DFT results

Zr2Ga3(120) surface (space group No. 43) by r²SCAN → electron work function 4.33 eV
Hf3Rh2C2(0001) surface (space group No. 164) by r²SCAN → electron work function 4.50 eV